Calculated properties

PBEsol gives Zn and Hf co-doped wurtzite GaN (16.7% and 16.7% of cation sites, respectively) ((0001) film, -2% biaxial strain, Ga₃₂Zn₈Hf₈N₄₈ SQS cell, homogeneous polarization switching via the h-BN-like structure) (remark: the same calculation in r2SCAN+rVV10 missed its lab check; real films switch at far lower fields) an Ec (intrinsic, max. path slope, forward) of 36.8 MV/cm and a backward-switching intrinsic Ec, from the steepest gradient of the energy–polarization path of 36.4 MV/cm. r2SCAN predicts that a Ga atom (bonded to 4 O; 3.21 Å from the defect) at an O vacancy holding one H (charge +1; as H on metal; the missing O was bonded to 2 In and 1 Ga; nearest metals In at 1.9 Å, In at 2.1 Å, Ga at 2.8 Å, Zn at 3.3 Å and Ga at 3.4 Å) in amorphous InGaZnO_x (In/Ga/Zn molar ratio 1/3/2) (remark: such values missed their lab check; a learned potential made the glass) has a C_Q(⁷¹Ga) of 12.1 MHz and an electric field gradient asymmetry parameter of 0.23. transition-state theory with Eckart tunneling on CCSD(T)//ωB97X-D3(BJ) gives the gas-phase ligand exchange RuOF4 + Al(CH3)2Cl → RuOClF3 + Al(CH3)2F (remark: not checked against measurements; overstated, as the saddle lies below the reactants; its basis overbinds saddles with such heavy atoms, so the barrier is probably too low) a decadic logarithm of the reaction rate constant in cm³ per molecule per second at 100 °C in the high-pressure limit of -9.8, a decadic logarithm of the reaction rate constant in cm³ per molecule per second at 200 °C in the high-pressure limit of -10.6, a decadic logarithm of the reaction rate constant in cm³ per molecule per second at 300 °C in the high-pressure limit of -11.3 and a decadic logarithm of the reaction rate constant in cm³ per molecule per second at 400 °C in the high-pressure limit of -11.8. PBEsol predicts that Pt at the Ru(0001)/TiN(111) coincidence interface with Ti-terminated TiN (A = 1.01 nm² per solute, coincidence lattice of 16:13 surface meshes, azimuthal rotation 13.9°, TiN strained by 0.3% and 0.3%) (remark: the same calculation in r2SCAN missed its lab check; an idealized interface, with no sites tried inside the TiN; the conductor would break within itself first) has a free-surface minus interface segregation energy per solute atom (Rice-Wang, negative = embrittling), with the solute on the Ru fracture surface of 0.01 eV. HSE06 gives interstitial O near the interface of amorphous ZrO2 on amorphous SiO2 (0.8 Å into the amorphous ZrO2 from interface 1, bonded to 2 O at charge +2, bonded to 3 Zr at charge -2) (remark: one site in one model; the defect moves or rebonds away from this site; not converged with the cell's size; its depth differs with its charge; this method missed its lab check) a Fermi level above the amorphous ZrO₂ VBM at which charge states +2 and 0 have equal formation energy of 1.33 eV, a conduction band minimum of amorphous ZrO₂ minus the (+2/0) charge transition level of 3.73 eV, a Fermi level above the amorphous SiO₂ VBM at which charge states +2 and 0 have equal formation energy of 2.03 eV, a conduction band minimum of amorphous SiO₂ minus the (+2/0) charge transition level of 5.44 eV, a Fermi level above the amorphous ZrO₂ VBM at which charge states 0 and -2 have equal formation energy of 1.71 eV and a conduction band minimum of amorphous ZrO₂ minus the (0/-2) charge transition level of 3.35 eV. r2SCAN gives an O atom (bonded to 3 Ga; 2.59 Å from the defect) at an O vacancy holding two H (charge +2; as one H on metal and a hydroxyl; the missing O was bonded to 1 In and 2 Ga; nearest metals Ga at 1.8 Å, Ga at 1.9 Å, In at 2.3 Å, Ga at 3.1 Å and Ga at 3.3 Å) in In-Ga-O in the amorphous phase (In:Ga at. ratio 1:5) (remark: not checked against measurements; a learned potential made the glass; without the cell's charged background, about 0.2 eV higher per unit of positive charge; with the core hole its sign may differ) an initial-state O 1s core-level shift (CLS) from the mean O binding energy in the defect-free film of 0.39 eV and an initial-state chemical shift of the O 1s XPS binding energy from the same atom's defect-free value of 0.14 eV. PBEsol + Landauer transport gives S_Al at the Σ3 (112)[1-10] STGB in L1₂ Al₃Sc (areal solute density 1.22 atoms/nm²) (remark: the same calculation in r2SCAN missed its lab check on pure metals' clean boundaries; may not be converged) an added area-specific resistance vs. the undoped boundary of 0.010 fΩ m², an area-specific resistance of 1.75 fΩ m², a mean electron reflection probability of 49.7 % and an area-normalised Landauer conductance, G/A of 0.2840 ×10¹⁵ S/m². r2SCAN+rVV10 on rescaled rev-vdW-DF2 geometries predicts that interstitially dissolved F in the subsurface region of Ti₅Si₃(0001) terminated by Si and Ti (fluorine overlayer of 4.2 atoms/nm² (2 per cell), most loosely bound atom at its most stable interstitial site 2.15–4.3 Å deep, others left adsorbed) (remark: the same calculation in rev-vdW-DF2 missed its lab check on pure metals; the slab may have a lower magnetic state) has a ΔE vs. F(ads) of -0.02 eV. PBEsol ΔSCF on r2SCAN+rVV10 geometries gives a surface O atom (bonded to 4 La; 0.7 Å below the adsorbate-free surface's top heavy atom) beside reacted SiHMe3 (split into C3H9Si (on O) and H (on La)) on unfunctionalized (0001) face of hexagonal La₂O₃ (coverage 0.83 × 10¹⁴ cm⁻²) (remark: its lab check passed, but had no case like this; other products may be lower; a little less sure, as it converged slowly) an EB(O 1s) (adsorbate-free surface E_vac = 0, calibrated to one experimental line) of 533.40 eV. LAK on r2SCAN geometries gives an O atom (bonded to 1 Ga and 2 Zn; 3.34 Å from the defect) at an O vacancy holding one H (charge -1; as H on metal; the missing O was bonded to 2 Ga and 1 Zn; nearest metals Ga at 1.2 Å, Ga at 1.7 Å, Zn at 2.7 Å, Ga at 3.5 Å and Zn at 3.6 Å) in Ga-Zn-O in the amorphous phase (Ga:Zn at. ratio 1:1) (remark: such values missed their lab check; a learned potential made the glass; metals trap two of the electrons) a ¹⁷O quadrupolar coupling constant C_Q of 4.30 MHz. r2SCAN on PBEsol geometries gives germanium atoms randomly occupying aluminum lattice sites in NiAl (Pm-3m) (11.8 defects per 100 lattice sites, i.e. 24% of the Al sublattice) an approximate Ni share of the projected DOS at the Fermi level of 87 %, an approximate Al share of the projected DOS at the Fermi level of 7 % and an approximate Ge share of the projected DOS at the Fermi level of 6 %. LAK on r2SCAN geometries gives an In atom (with a share of the trapped electrons; neighbours O at 2.07, 2.19, 2.25 and 2.28 Å; nearest metal Ga at 2.68 Å; 1.69 Å from the defect) at an O vacancy (charge 0; the missing O was bonded to 2 In and 2 Ga; nearest metals In at 1.7 Å, Ga at 1.7 Å, In at 2.1 Å, Ga at 2.9 Å and Ga at 3.6 Å) in amorphous In-Ga oxide (In:Ga = 2:1) (remark: such values missed their lab check, which had only other elements; a learned potential made the glass; includes a lasting rearrangement of the glass) a quadrupole coupling constant C_Q of ¹¹⁵In of -288 MHz and an electric field gradient asymmetry parameter of 0.18. transition-state theory with Eckart tunneling on r2SCAN-D4//ωB97X-D3(BJ) predicts that the gas-phase silylation MoCl4 + Si2Cl6 → Mo(SiCl3)Cl3 + SiCl4 (remark: not checked against measurements) has a decadic logarithm of the reaction rate constant in cm³ per molecule per second at 100 °C in the high-pressure limit of -40.5, a decadic logarithm of the reaction rate constant in cm³ per molecule per second at 200 °C in the high-pressure limit of -35.2, a decadic logarithm of the reaction rate constant in cm³ per molecule per second at 300 °C in the high-pressure limit of -31.7 and a decadic logarithm of the reaction rate constant in cm³ per molecule per second at 400 °C in the high-pressure limit of -29.2. r2SCAN gives an H atom (of a hydroxyl; nearest O at 1.000 and 1.66 Å; its O has Ga at 1.90 Å (which has 4 O), Ga at 1.93 Å (4 O)) at interstitial H (charge +1; as a hydroxyl; nearest metals Ga at 2.4 Å, Zn at 2.5 Å, Ga at 2.5 Å, Ga at 2.6 Å and Zn at 3.3 Å) in Ga-Zn-O in the amorphous phase (Ga:Zn at. ratio 2:1) (remark: such values missed their lab check, which had only other elements; a learned potential made the glass) a ²H quadrupole coupling constant C_Q of 0.193 MHz and an electric field gradient asymmetry parameter of 0.10. RPBE gives MgF2 (P42/mnm) (rutile-type structure, in shear on (010) along [001], other stresses relaxed) a shear stress (true) at 35.9% applied shear strain of 11.0 GPa, a shear stress (true) at 36.8% applied shear strain of 10.5 GPa and a shear stress (true) at 38.5% applied shear strain of 8.92 GPa. ωB97M-V//ωB97X-D3(BJ) predicts that gaseous Cr(CO)5(CNMe) (name: pentacarbonyl(methyl isocyanide)chromium) has a C 2p AO contribution to the excess-electron MO (fragmented anion) of 40 %, a Cr 3d AO contribution to the excess-electron MO (fragmented anion) of 30 %, an O 2p AO contribution to the excess-electron MO (fragmented anion) of 19 %, a fraction of the fragmented anion's excess-electron orbital lying outside the occupied free-atom shells of 6 % and an excess-electron orbital RMS radius, dissociated anion of 2.0 Å.